Relaxed structures from a DFT study of Mo on W's site in free-standing monolayer WS2 (2H) under 2% biaxial compression

They can include metastable forms and reference structures, such as a clean host or a free molecule. Learned potentials proposed many of the starting structures, and made any amorphous part.

A slab (MoS72W35, charge +2), relaxed in r2SCAN+rVV10:
108
Lattice="18.6395 0 0 -9.3197 16.1423 0 0 0 19" pbc="T T F"
S -0.003 1.792 7.914
S 3.103 1.796 7.916
S 6.216 1.791 7.915
S 9.316 1.791 7.913
S 12.427 1.798 7.912
S 15.54 1.79 7.913
S -1.553 4.489 7.913
S 1.557 4.483 7.914
S 4.656 4.481 7.915
S 7.766 4.488 7.914
S 10.877 4.482 7.913
S 13.977 4.481 7.912
S -3.103 7.173 7.913
S -0.003 7.173 7.913
S 3.106 7.178 7.914
S 6.217 7.172 7.914
S 9.316 7.172 7.914
S 12.426 7.179 7.913
S -4.663 9.862 7.914
S -1.554 9.869 7.913
S 1.557 9.862 7.913
S 4.656 9.861 7.913
S 7.767 9.869 7.913
S 10.876 9.864 7.914
S -6.212 12.559 7.914
S -3.103 12.553 7.914
S -0.004 12.552 7.913
S 3.105 12.558 7.912
S 6.216 12.552 7.912
S 9.317 12.556 7.914
S -7.76 15.242 7.915
S -4.663 15.242 7.914
S -1.554 15.25 7.914
S 1.556 15.243 7.912
S 4.656 15.242 7.912
S 7.766 15.249 7.913
W 3.106 0.001 9.501
W 12.426 0.005 9.498
W -1.549 2.695 9.499
W 1.543 2.689 9.501
W 4.663 2.686 9.502
W 7.766 2.696 9.501
W 10.869 2.688 9.499
W 13.986 2.686 9.498
W 0.005 5.379 9.5
W 3.107 5.386 9.501
W 6.208 5.378 9.501
W 9.324 5.377 9.5
W 12.427 5.386 9.499
W 15.528 5.379 9.499
W -4.655 8.068 9.5
W -1.553 8.077 9.5
W 1.548 8.069 9.5
W 4.665 8.068 9.501
W 7.767 8.077 9.5
W 10.868 8.069 9.5
W -6.213 10.767 9.501
W -3.111 10.758 9.501
W 0.005 10.758 9.5
W 3.106 10.767 9.499
W 6.208 10.758 9.499
W 9.324 10.76 9.5
W -4.654 13.448 9.501
W 1.548 13.449 9.499
W 4.663 13.448 9.498
W -7.768 13.452 9.5
W -1.553 13.457 9.5
W 7.763 13.461 9.499
Mo -9.315 16.139 9.499
W -3.112 16.139 9.501
W 0.005 16.139 9.5
W 6.211 16.136 9.498
S -0.004 1.792 11.086
S 3.103 1.796 11.087
S 6.216 1.791 11.088
S 9.317 1.791 11.087
S 12.427 1.797 11.085
S 15.539 1.789 11.084
S -1.553 4.489 11.086
S 1.556 4.483 11.088
S 4.656 4.481 11.088
S 7.766 4.488 11.088
S 10.877 4.481 11.086
S 13.977 4.48 11.086
S -3.103 7.172 11.087
S -0.004 7.173 11.087
S 3.106 7.179 11.088
S 6.217 7.172 11.088
S 9.316 7.172 11.087
S 12.426 7.178 11.087
S -4.663 9.862 11.087
S -1.553 9.869 11.087
S 1.557 9.863 11.087
S 4.656 9.863 11.087
S 7.766 9.87 11.087
S 10.876 9.864 11.087
S -6.212 12.559 11.088
S -3.102 12.552 11.088
S -0.003 12.553 11.087
S 3.106 12.559 11.086
S 6.215 12.553 11.086
S 9.316 12.556 11.085
S -7.762 15.243 11.086
S -4.663 15.242 11.088
S -1.553 15.249 11.087
S 1.557 15.243 11.086
S 4.656 15.242 11.084
S 7.765 15.249 11.085

A slab (MoS72W35, charge +1, net moment 1 μB), relaxed in r2SCAN+rVV10:
108
Lattice="18.6395 0 0 -9.3197 16.1423 0 0 0 19" pbc="T T F"
S -0.002 1.792 7.915
S 3.103 1.793 7.914
S 6.214 1.792 7.912
S 9.319 1.792 7.913
S 12.428 1.794 7.916
S 15.537 1.789 7.918
S -1.553 4.486 7.915
S 1.554 4.483 7.913
S 4.657 4.482 7.912
S 7.767 4.486 7.912
S 10.876 4.482 7.913
S 13.978 4.481 7.915
S -3.105 7.173 7.913
S -0.002 7.174 7.913
S 3.107 7.176 7.913
S 6.215 7.173 7.913
S 9.318 7.173 7.913
S 12.426 7.176 7.913
S -4.662 9.863 7.913
S -1.553 9.866 7.913
S 1.556 9.864 7.913
S 4.658 9.864 7.914
S 7.767 9.868 7.914
S 10.874 9.864 7.914
S -6.212 12.556 7.913
S -3.104 12.553 7.912
S -0.001 12.554 7.914
S 3.107 12.557 7.915
S 6.214 12.554 7.916
S 9.317 12.558 7.916
S -7.765 15.243 7.916
S -4.661 15.242 7.912
S -1.552 15.247 7.913
S 1.556 15.244 7.915
S 4.658 15.243 7.917
S 7.765 15.248 7.918
Mo 0.002 -0.001 9.501
W 12.426 0.002 9.502
W -1.549 2.692 9.501
W 1.547 2.689 9.499
W 4.66 2.688 9.497
W 7.766 2.692 9.498
W 10.871 2.688 9.5
W 13.983 2.688 9.502
W 0.002 5.381 9.499
W 3.106 5.383 9.498
W 6.21 5.378 9.497
W 9.322 5.379 9.498
W 12.427 5.382 9.499
W 15.53 5.38 9.5
W -4.658 8.069 9.499
W -1.553 8.074 9.499
W 1.551 8.07 9.499
W 4.662 8.069 9.499
W 7.766 8.074 9.499
W 10.87 8.07 9.499
W -6.213 10.763 9.499
W -3.109 10.759 9.498
W 0.003 10.76 9.499
W 3.107 10.764 9.5
W 6.211 10.76 9.501
W 9.322 10.762 9.5
W -4.657 13.449 9.498
W 4.661 13.45 9.503
W -7.765 13.453 9.5
W -1.553 13.454 9.499
W 1.551 13.45 9.501
W 7.764 13.458 9.502
W -6.214 16.14 9.498
W -3.108 16.14 9.498
W 0.002 16.14 9.499
W 6.213 16.137 9.503
S -0.001 1.794 11.085
S 3.104 1.794 11.082
S 6.214 1.792 11.083
S 9.317 1.793 11.085
S 12.427 1.796 11.087
S 15.538 1.791 11.086
S -1.553 4.488 11.085
S 1.555 4.484 11.084
S 4.657 4.481 11.083
S 7.766 4.486 11.083
S 10.874 4.483 11.085
S 13.978 4.483 11.086
S -3.105 7.174 11.085
S -0.002 7.174 11.085
S 3.107 7.176 11.084
S 6.215 7.172 11.084
S 9.318 7.173 11.084
S 12.426 7.176 11.085
S -4.661 9.863 11.084
S -1.553 9.867 11.085
S 1.555 9.863 11.085
S 4.658 9.862 11.086
S 7.767 9.866 11.086
S 10.875 9.864 11.085
S -6.211 12.556 11.085
S -3.104 12.553 11.084
S -0.002 12.553 11.085
S 3.106 12.556 11.087
S 6.214 12.553 11.088
S 9.319 12.557 11.086
S -7.762 15.243 11.084
S -4.66 15.243 11.084
S -1.554 15.247 11.084
S 1.554 15.244 11.087
S 4.657 15.243 11.088
S 7.767 15.247 11.088

A slab (MoS72W35), relaxed in r2SCAN+rVV10:
108
Lattice="18.6395 0 0 -9.3197 16.1423 0 0 0 19" pbc="T T F"
S 0 1.794 7.917
S 3.104 1.791 7.916
S 6.213 1.793 7.914
S 9.32 1.793 7.915
S 12.428 1.793 7.916
S 15.536 1.791 7.917
S -1.553 4.485 7.915
S 1.553 4.484 7.915
S 4.659 4.483 7.914
S 7.766 4.483 7.914
S 10.873 4.483 7.914
S 13.98 4.483 7.915
S -3.107 7.174 7.914
S 0 7.175 7.914
S 3.107 7.174 7.914
S 6.213 7.174 7.914
S 9.32 7.174 7.914
S 12.426 7.174 7.914
S -4.66 9.864 7.914
S -1.553 9.864 7.914
S 1.554 9.865 7.915
S 4.66 9.865 7.915
S 7.767 9.866 7.915
S 10.872 9.865 7.915
S -6.212 12.554 7.915
S -3.105 12.554 7.914
S 0.001 12.555 7.915
S 3.107 12.555 7.915
S 6.213 12.555 7.917
S 9.32 12.559 7.917
S -7.765 15.244 7.917
S -4.658 15.243 7.914
S -1.552 15.245 7.914
S 1.554 15.245 7.915
S 4.66 15.245 7.916
S 7.766 15.245 7.918
Mo 0.001 0 9.501
W 6.214 -0.001 9.499
W 9.32 -0.001 9.499
W 12.427 0 9.501
W -1.548 2.691 9.5
W 1.55 2.69 9.5
W 4.659 2.689 9.499
W 7.766 2.69 9.499
W 10.874 2.69 9.499
W 13.981 2.689 9.5
W -3.107 5.381 9.499
W 0 5.382 9.499
W 3.107 5.38 9.499
W 6.213 5.38 9.499
W 9.32 5.38 9.499
W 12.427 5.38 9.499
W -4.66 8.071 9.499
W -1.553 8.071 9.499
W 1.553 8.071 9.499
W 4.66 8.071 9.499
W 7.767 8.071 9.499
W 10.872 8.071 9.499
W -6.213 10.76 9.5
W -3.106 10.76 9.499
W 0.001 10.761 9.499
W 3.107 10.761 9.5
W 6.213 10.761 9.5
W 9.32 10.763 9.5
W -7.763 13.454 9.5
W -4.658 13.45 9.499
W -1.552 13.451 9.499
W 1.554 13.451 9.5
W 4.659 13.452 9.501
W 7.765 13.455 9.502
W -6.213 16.137 9.5
W 6.215 16.138 9.501
S 0.001 1.795 11.084
S 3.104 1.791 11.083
S 6.213 1.793 11.084
S 9.32 1.793 11.084
S 12.427 1.794 11.085
S 15.536 1.792 11.084
S -1.553 4.486 11.084
S 1.553 4.485 11.084
S 4.659 4.483 11.084
S 7.766 4.483 11.083
S 10.873 4.484 11.084
S 13.98 4.483 11.084
S -3.107 7.174 11.084
S 0 7.175 11.084
S 3.107 7.174 11.084
S 6.213 7.173 11.084
S 9.32 7.174 11.084
S 12.426 7.174 11.084
S -4.659 9.864 11.084
S -1.553 9.864 11.084
S 1.554 9.864 11.084
S 4.66 9.864 11.085
S 7.767 9.865 11.085
S 10.873 9.865 11.084
S -6.211 12.554 11.084
S -3.105 12.554 11.084
S 0.001 12.554 11.084
S 3.106 12.554 11.085
S 6.212 12.554 11.086
S 9.32 12.558 11.085
S -7.764 15.244 11.084
S -4.658 15.243 11.085
S -1.552 15.245 11.084
S 1.553 15.245 11.085
S 4.659 15.245 11.086
S 7.767 15.245 11.085

A slab (MoS72W35), relaxed in HSE06:
108
Lattice="18.5744 0 0 -9.2872 16.0859 0 0 0 19" pbc="T T F"
S 0 1.785 7.924
S 3.093 1.785 7.921
S 6.19 1.787 7.92
S 9.287 1.787 7.92
S 12.384 1.787 7.92
S 15.482 1.786 7.921
S -1.548 4.469 7.92
S 1.547 4.468 7.921
S 4.643 4.467 7.92
S 7.739 4.468 7.92
S 10.835 4.468 7.92
S 13.931 4.468 7.92
S -3.096 7.149 7.92
S 0 7.15 7.92
S 3.096 7.149 7.92
S 6.191 7.149 7.92
S 9.287 7.149 7.92
S 12.382 7.149 7.92
S -4.644 9.83 7.92
S -1.548 9.83 7.92
S 1.548 9.83 7.92
S 4.644 9.83 7.92
S 7.74 9.831 7.92
S 10.834 9.831 7.92
S -6.19 12.511 7.921
S -3.095 12.511 7.92
S 0.001 12.511 7.92
S 3.096 12.511 7.92
S 6.191 12.512 7.92
S 9.288 12.515 7.921
S -7.74 15.193 7.924
S -4.643 15.191 7.92
S -1.548 15.192 7.92
S 1.548 15.192 7.92
S 4.644 15.192 7.92
S 7.743 15.194 7.924
Mo 0.001 0 9.5
W 6.192 0 9.5
W 9.287 0 9.5
W 12.383 0 9.5
W -1.543 2.681 9.5
W 1.544 2.68 9.5
W 4.642 2.68 9.5
W 7.739 2.681 9.5
W 10.836 2.681 9.5
W 13.933 2.68 9.5
W -3.096 5.362 9.5
W 0 5.363 9.5
W 3.095 5.362 9.5
W 6.191 5.361 9.5
W 9.287 5.362 9.5
W 12.383 5.362 9.5
W -4.644 8.043 9.5
W -1.548 8.043 9.5
W 1.548 8.043 9.5
W 4.643 8.043 9.5
W 7.739 8.043 9.5
W 10.834 8.043 9.5
W -6.191 10.724 9.5
W -3.095 10.723 9.5
W 0 10.724 9.5
W 3.096 10.724 9.5
W 6.191 10.724 9.5
W 9.287 10.726 9.5
W -7.737 13.409 9.5
W -4.642 13.404 9.5
W -1.547 13.405 9.5
W 1.548 13.405 9.5
W 4.643 13.405 9.5
W 7.738 13.409 9.5
W -6.193 16.082 9.501
W 6.195 16.082 9.5
S 0 1.784 11.077
S 3.093 1.785 11.079
S 6.191 1.787 11.08
S 9.287 1.787 11.08
S 12.384 1.787 11.08
S 15.482 1.786 11.079
S -1.548 4.469 11.08
S 1.547 4.469 11.08
S 4.643 4.467 11.08
S 7.739 4.468 11.08
S 10.835 4.468 11.08
S 13.931 4.468 11.08
S -3.096 7.149 11.08
S 0 7.15 11.08
S 3.096 7.149 11.08
S 6.191 7.149 11.08
S 9.287 7.149 11.08
S 12.383 7.149 11.08
S -4.643 9.83 11.08
S -1.548 9.83 11.08
S 1.548 9.83 11.08
S 4.644 9.83 11.08
S 7.739 9.831 11.08
S 10.835 9.831 11.08
S -6.19 12.511 11.08
S -3.094 12.51 11.08
S 0.001 12.511 11.08
S 3.096 12.511 11.08
S 6.191 12.512 11.08
S 9.288 12.515 11.079
S -7.741 15.193 11.077
S -4.643 15.191 11.08
S -1.547 15.192 11.08
S 1.548 15.192 11.08
S 4.644 15.192 11.08
S 7.743 15.194 11.076

A slab (MoS72W35, charge -1, net moment 1 μB), relaxed in r2SCAN+rVV10:
108
Lattice="18.6395 0 0 -9.3197 16.1423 0 0 0 19" pbc="T T F"
S -0.001 1.788 7.919
S 3.101 1.79 7.917
S 6.215 1.794 7.911
S 9.319 1.793 7.916
S 12.425 1.8 7.909
S 15.534 1.792 7.918
S -1.554 4.488 7.916
S 1.555 4.484 7.916
S 4.659 4.479 7.915
S 7.764 4.483 7.913
S 10.879 4.482 7.907
S 13.974 4.479 7.91
S -3.103 7.175 7.911
S -0.001 7.175 7.915
S 3.105 7.18 7.909
S 6.212 7.174 7.916
S 9.32 7.171 7.917
S 12.425 7.173 7.916
S -4.659 9.861 7.914
S -1.555 9.864 7.913
S 1.559 9.863 7.906
S 4.655 9.861 7.91
S 7.765 9.869 7.917
S 10.876 9.866 7.916
S -6.213 12.56 7.91
S -3.106 12.554 7.916
S 0 12.551 7.917
S 3.105 12.554 7.915
S 6.215 12.557 7.912
S 9.319 12.559 7.917
S -7.754 15.24 7.902
S -4.664 15.24 7.91
S -1.554 15.248 7.917
S 1.557 15.245 7.916
S 4.66 15.241 7.914
S 7.763 15.244 7.913
W 6.207 0.002 9.5
W 9.323 0 9.5
W 12.429 0.006 9.5
W -1.555 2.694 9.5
W 1.549 2.69 9.5
W 4.662 2.682 9.5
W 7.766 2.692 9.5
W 10.874 2.696 9.5
W 13.977 2.689 9.5
W 0.003 5.382 9.5
W 3.107 5.387 9.5
W 6.21 5.38 9.5
W 9.326 5.372 9.5
W 12.425 5.377 9.5
W 15.527 5.383 9.5
W -4.655 8.065 9.5
W -1.553 8.074 9.5
W 1.554 8.077 9.5
W 4.657 8.07 9.5
W 7.764 8.073 9.5
W 10.873 8.071 9.5
W -6.21 10.767 9.5
W -3.109 10.761 9.5
W 0.008 10.752 9.5
W 3.105 10.758 9.5
W 6.206 10.764 9.5
W 9.324 10.765 9.5
W -4.661 13.45 9.5
W 4.663 13.446 9.5
W -7.762 13.463 9.5
W -1.555 13.453 9.5
W 1.554 13.45 9.5
W 7.764 13.458 9.5
Mo -9.305 16.124 9.5
W -6.216 16.133 9.5
W 6.21 16.14 9.5
S -0.001 1.788 11.081
S 3.101 1.79 11.082
S 6.215 1.794 11.089
S 9.319 1.794 11.084
S 12.425 1.8 11.091
S 15.534 1.792 11.082
S -1.554 4.488 11.085
S 1.555 4.484 11.084
S 4.659 4.479 11.085
S 7.764 4.483 11.086
S 10.878 4.482 11.093
S 13.974 4.48 11.09
S -3.104 7.175 11.089
S -0.001 7.175 11.085
S 3.105 7.18 11.09
S 6.212 7.174 11.083
S 9.32 7.171 11.083
S 12.425 7.173 11.084
S -4.659 9.861 11.086
S -1.555 9.864 11.087
S 1.559 9.862 11.094
S 4.655 9.861 11.09
S 7.765 9.869 11.083
S 10.876 9.866 11.084
S -6.213 12.56 11.09
S -3.106 12.554 11.084
S 0 12.551 11.083
S 3.104 12.554 11.085
S 6.215 12.557 11.089
S 9.319 12.559 11.083
S -7.754 15.24 11.098
S -4.664 15.24 11.09
S -1.555 15.248 11.083
S 1.556 15.245 11.084
S 4.66 15.241 11.087
S 7.763 15.244 11.088

A slab (MoS72W35, charge -2), relaxed in r2SCAN+rVV10:
108
Lattice="18.6395 0 0 -9.3197 16.1423 0 0 0 19" pbc="T T F"
S 0.006 1.812 7.885
S 3.099 1.786 7.917
S 6.206 1.794 7.92
S 9.319 1.79 7.917
S 12.435 1.785 7.914
S 15.535 1.786 7.914
S -1.545 4.474 7.908
S 1.544 4.478 7.909
S 4.663 4.487 7.905
S 7.763 4.48 7.914
S 10.868 4.485 7.919
S 13.982 4.484 7.915
S -3.112 7.177 7.917
S 0 7.172 7.916
S 3.113 7.167 7.915
S 6.211 7.169 7.914
S 9.323 7.182 7.897
S 12.423 7.17 7.914
S -4.657 9.87 7.905
S -1.556 9.862 7.913
S 1.548 9.866 7.919
S 4.662 9.866 7.916
S 7.776 9.854 7.907
S 10.863 9.857 7.907
S -6.204 12.546 7.911
S -3.109 12.55 7.913
S 0.003 12.563 7.895
S 3.103 12.55 7.913
S 6.209 12.558 7.916
S 9.321 12.552 7.919
S -7.776 15.246 7.923
S -4.66 15.244 7.917
S -1.546 15.234 7.908
S 1.544 15.238 7.907
S 4.665 15.248 7.903
S 7.764 15.241 7.911
Mo -0.013 0.046 9.5
W -1.53 2.678 9.499
W 1.539 2.686 9.501
W 4.648 2.705 9.502
W 7.768 2.686 9.501
W 10.877 2.679 9.499
W 13.986 2.693 9.499
W -3.099 5.373 9.499
W -0.003 5.379 9.5
W 3.111 5.369 9.501
W 6.213 5.376 9.501
W 9.311 5.404 9.5
W 12.428 5.379 9.499
W -4.668 8.087 9.5
W -1.551 8.067 9.5
W 1.556 8.061 9.5
W 4.663 8.075 9.5
W 7.78 8.06 9.5
W 10.867 8.066 9.5
W -3.106 10.757 9.5
W -0.009 10.786 9.5
W 3.108 10.761 9.5
W 6.223 10.754 9.5
W 9.317 10.757 9.5
W 12.43 10.752 9.5
W -7.759 13.436 9.501
W -1.539 13.441 9.5
W 1.547 13.447 9.499
W 7.769 13.448 9.5
W -4.657 13.453 9.501
W 4.651 13.467 9.499
W -6.215 16.136 9.501
W -3.1 16.131 9.501
W -0.002 16.138 9.5
W 3.112 16.129 9.499
W 6.217 16.133 9.499
S 0.005 1.812 11.115
S 3.098 1.786 11.085
S 6.207 1.794 11.082
S 9.32 1.79 11.083
S 12.435 1.785 11.084
S 15.534 1.786 11.085
S -1.545 4.474 11.091
S 1.544 4.479 11.093
S 4.663 4.487 11.097
S 7.764 4.48 11.087
S 10.869 4.485 11.08
S 13.982 4.484 11.084
S -3.112 7.177 11.083
S 0 7.172 11.084
S 3.113 7.168 11.086
S 6.211 7.169 11.087
S 9.323 7.182 11.104
S 12.423 7.17 11.085
S -4.657 9.869 11.096
S -1.555 9.862 11.087
S 1.548 9.867 11.08
S 4.662 9.867 11.084
S 7.775 9.854 11.094
S 10.863 9.857 11.094
S -6.204 12.546 11.09
S -3.109 12.549 11.088
S 0.004 12.563 11.104
S 3.103 12.551 11.086
S 6.209 12.558 11.083
S 9.32 12.552 11.082
S -7.776 15.246 11.078
S -4.66 15.244 11.086
S -1.545 15.234 11.093
S 1.545 15.238 11.091
S 4.665 15.248 11.095
S 7.764 15.241 11.088

A slab (MoS72W35, charge -1, net moment 1 μB), relaxed in HSE06:
108
Lattice="18.5744 0 0 -9.2872 16.0859 0 0 0 19" pbc="T T F"
S -0.01 1.772 7.927
S 3.086 1.781 7.922
S 6.189 1.784 7.919
S 9.283 1.788 7.92
S 12.377 1.792 7.917
S 15.465 1.795 7.92
S -1.547 4.468 7.913
S 1.543 4.461 7.92
S 4.639 4.463 7.923
S 7.736 4.468 7.921
S 10.833 4.469 7.918
S 13.924 4.471 7.917
S -3.095 7.145 7.92
S -0.001 7.148 7.92
S 3.093 7.149 7.92
S 6.189 7.15 7.921
S 9.286 7.151 7.921
S 12.38 7.152 7.92
S -4.642 9.828 7.92
S -1.546 9.829 7.921
S 1.55 9.829 7.917
S 4.643 9.832 7.92
S 7.741 9.837 7.922
S 10.836 9.834 7.919
S -6.188 12.512 7.92
S -3.092 12.509 7.919
S 0.002 12.51 7.92
S 3.096 12.513 7.919
S 6.195 12.519 7.92
S 9.287 12.522 7.921
S -7.712 15.176 7.884
S -4.642 15.188 7.92
S -1.545 15.192 7.92
S 1.551 15.193 7.92
S 4.644 15.192 7.914
S 7.748 15.207 7.927
W 9.289 0 9.5
W 12.388 0 9.5
W 15.46 0.018 9.5
W 1.537 2.674 9.5
W 4.639 2.672 9.5
W 7.736 2.68 9.5
W 10.829 2.684 9.5
W 13.923 2.685 9.5
W 17.001 2.689 9.5
W -3.093 5.357 9.5
W -0.001 5.36 9.5
W 3.091 5.359 9.5
W 6.188 5.363 9.5
W 9.288 5.361 9.5
W 12.377 5.365 9.5
W -4.643 8.04 9.5
W -1.548 8.041 9.5
W 1.546 8.044 9.5
W 4.643 8.043 9.5
W 7.737 8.045 9.5
W 10.834 8.046 9.5
W -6.188 10.722 9.5
W -3.094 10.723 9.5
W 0.005 10.721 9.5
W 3.094 10.724 9.5
W 6.191 10.729 9.5
W 9.292 10.732 9.5
W -7.731 13.421 9.5
W -4.638 13.401 9.5
W -1.547 13.404 9.5
W 1.549 13.405 9.5
W 4.645 13.406 9.5
W 7.74 13.417 9.5
Mo -9.211 16.041 9.5
W -6.201 16.07 9.5
W -3.093 16.083 9.5
S -0.01 1.772 11.073
S 3.086 1.781 11.079
S 6.189 1.784 11.081
S 9.283 1.788 11.08
S 12.377 1.792 11.082
S 15.465 1.795 11.08
S -1.547 4.468 11.087
S 1.543 4.461 11.08
S 4.639 4.463 11.078
S 7.736 4.468 11.079
S 10.833 4.469 11.082
S 13.924 4.471 11.082
S -3.095 7.145 11.08
S -0.001 7.148 11.081
S 3.093 7.149 11.08
S 6.189 7.15 11.08
S 9.286 7.151 11.079
S 12.38 7.152 11.08
S -4.642 9.828 11.08
S -1.546 9.829 11.08
S 1.55 9.829 11.083
S 4.643 9.832 11.08
S 7.741 9.837 11.078
S 10.836 9.834 11.081
S -6.188 12.512 11.08
S -3.092 12.509 11.081
S 0.002 12.51 11.079
S 3.096 12.513 11.08
S 6.195 12.519 11.079
S 9.287 12.522 11.079
S -7.712 15.176 11.116
S -4.642 15.188 11.08
S -1.545 15.192 11.08
S 1.552 15.193 11.08
S 4.644 15.192 11.086
S 7.747 15.207 11.073

A slab (MoS72W35), relaxed in rev-vdW-DF2:
108
Lattice="18.6587 0 0 -9.3293 16.1589 0 0 0 19" pbc="T T F"
S 0 1.793 7.905
S 3.107 1.793 7.903
S 6.219 1.795 7.901
S 9.33 1.795 7.901
S 12.44 1.795 7.902
S 15.551 1.794 7.904
S -1.555 4.489 7.902
S 1.554 4.488 7.902
S 4.664 4.488 7.901
S 7.774 4.488 7.901
S 10.884 4.488 7.901
S 13.994 4.488 7.902
S -3.11 7.182 7.901
S 0 7.182 7.901
S 3.109 7.182 7.901
S 6.219 7.182 7.901
S 9.329 7.182 7.901
S 12.439 7.182 7.901
S -4.665 9.875 7.901
S -1.554 9.875 7.901
S 1.556 9.875 7.902
S 4.665 9.876 7.902
S 7.774 9.876 7.902
S 10.883 9.876 7.902
S -6.219 12.568 7.902
S -3.109 12.567 7.901
S 0.001 12.568 7.901
S 3.11 12.569 7.902
S 6.219 12.569 7.904
S 9.329 12.571 7.904
S -7.776 15.261 7.905
S -4.664 15.26 7.902
S -1.554 15.261 7.901
S 1.556 15.261 7.902
S 4.665 15.261 7.903
S 7.776 15.263 7.906
Mo 0 0 9.501
W 6.22 0 9.499
W 9.33 0 9.5
W 12.44 0 9.501
W -1.551 2.692 9.5
W 1.551 2.692 9.5
W 4.663 2.692 9.499
W 7.774 2.693 9.499
W 10.884 2.693 9.5
W 13.995 2.693 9.5
W -3.11 5.386 9.5
W 0 5.387 9.5
W 3.109 5.386 9.499
W 6.219 5.386 9.499
W 9.329 5.386 9.499
W 12.439 5.386 9.499
W -4.665 8.079 9.499
W -1.555 8.08 9.499
W 1.555 8.08 9.499
W 4.664 8.08 9.499
W 7.774 8.08 9.499
W 10.884 8.08 9.499
W -6.22 10.772 9.5
W -3.109 10.772 9.499
W 0 10.773 9.499
W 3.11 10.773 9.5
W 6.219 10.773 9.501
W 9.329 10.774 9.5
W -7.773 13.469 9.5
W -4.663 13.465 9.5
W -1.554 13.465 9.499
W 1.555 13.466 9.5
W 4.664 13.466 9.501
W 7.774 13.47 9.502
W -6.221 16.155 9.5
W 6.223 16.156 9.502
S 0 1.794 11.096
S 3.108 1.794 11.096
S 6.219 1.795 11.097
S 9.329 1.796 11.097
S 12.439 1.796 11.098
S 15.551 1.795 11.098
S -1.555 4.49 11.098
S 1.554 4.489 11.097
S 4.664 4.488 11.097
S 7.774 4.488 11.097
S 10.884 4.489 11.097
S 13.994 4.489 11.098
S -3.11 7.182 11.097
S 0 7.182 11.098
S 3.109 7.181 11.097
S 6.219 7.181 11.097
S 9.329 7.182 11.097
S 12.439 7.182 11.097
S -4.664 9.875 11.097
S -1.555 9.875 11.097
S 1.555 9.875 11.098
S 4.665 9.875 11.098
S 7.774 9.875 11.098
S 10.884 9.875 11.098
S -6.218 12.568 11.098
S -3.109 12.567 11.098
S 0.001 12.568 11.098
S 3.11 12.568 11.099
S 6.219 12.569 11.099
S 9.33 12.571 11.098
S -7.774 15.262 11.096
S -4.664 15.26 11.098
S -1.554 15.261 11.097
S 1.555 15.261 11.098
S 4.665 15.261 11.099
S 7.777 15.263 11.098

A slab (MoS72W35, charge -1, net moment 1 μB), relaxed in rev-vdW-DF2:
108
Lattice="18.6587 0 0 -9.3293 16.1589 0 0 0 19" pbc="T T F"
S 0 1.792 7.904
S 3.105 1.792 7.903
S 6.221 1.794 7.9
S 9.329 1.796 7.902
S 12.44 1.802 7.896
S 15.55 1.795 7.904
S -1.554 4.492 7.902
S 1.555 4.486 7.9
S 4.662 4.485 7.904
S 7.776 4.488 7.902
S 10.889 4.486 7.891
S 13.989 4.485 7.896
S -3.106 7.181 7.9
S 0 7.183 7.901
S 3.11 7.187 7.897
S 6.219 7.182 7.903
S 9.33 7.181 7.902
S 12.438 7.181 7.902
S -4.666 9.873 7.903
S -1.553 9.875 7.902
S 1.56 9.872 7.89
S 4.66 9.872 7.897
S 7.776 9.879 7.904
S 10.886 9.874 7.9
S -6.219 12.575 7.897
S -3.109 12.568 7.902
S 0.001 12.566 7.902
S 3.109 12.567 7.901
S 6.222 12.569 7.9
S 9.33 12.573 7.903
S -7.767 15.257 7.889
S -4.67 15.257 7.897
S -1.554 15.263 7.903
S 1.558 15.259 7.899
S 4.663 15.259 7.902
S 7.778 15.262 7.903
W 6.215 0 9.5
W 9.337 -0.001 9.5
W 12.437 0.005 9.5
W 15.548 0 9.5
W -1.555 2.695 9.5
W 1.55 2.691 9.5
W 4.666 2.685 9.5
W 7.775 2.693 9.5
W 10.886 2.699 9.5
W 13.994 2.693 9.5
W 0.006 5.386 9.5
W 3.106 5.39 9.5
W 6.218 5.387 9.5
W 9.341 5.379 9.5
W 12.435 5.382 9.5
W 15.544 5.386 9.5
W -4.66 8.074 9.5
W -1.554 8.08 9.5
W 1.556 8.086 9.5
W 4.664 8.08 9.5
W 7.773 8.081 9.5
W 10.884 8.079 9.5
W -6.222 10.777 9.5
W -3.111 10.773 9.5
W 0.013 10.765 9.5
W 3.105 10.768 9.5
W 6.214 10.774 9.5
W 9.337 10.775 9.5
W -7.77 13.477 9.5
W -4.664 13.466 9.5
W -1.556 13.466 9.5
W 1.555 13.464 9.5
W 4.668 13.46 9.5
W 7.774 13.471 9.5
Mo -9.311 16.148 9.5
W -6.227 16.15 9.5
S 0 1.792 11.096
S 3.105 1.792 11.097
S 6.221 1.794 11.101
S 9.329 1.796 11.098
S 12.44 1.802 11.103
S 15.55 1.795 11.096
S -1.554 4.492 11.098
S 1.555 4.486 11.1
S 4.662 4.485 11.096
S 7.776 4.488 11.098
S 10.889 4.486 11.109
S 13.989 4.485 11.103
S -3.106 7.181 11.1
S 0 7.183 11.099
S 3.11 7.187 11.103
S 6.219 7.182 11.097
S 9.33 7.181 11.098
S 12.438 7.181 11.098
S -4.666 9.873 11.097
S -1.553 9.875 11.098
S 1.56 9.872 11.11
S 4.66 9.872 11.103
S 7.776 9.879 11.096
S 10.886 9.874 11.1
S -6.219 12.575 11.103
S -3.109 12.568 11.098
S 0.001 12.566 11.098
S 3.109 12.568 11.099
S 6.222 12.569 11.1
S 9.33 12.573 11.097
S -7.767 15.257 11.111
S -4.67 15.257 11.103
S -1.554 15.263 11.097
S 1.558 15.259 11.1
S 4.663 15.259 11.097
S 7.777 15.262 11.097
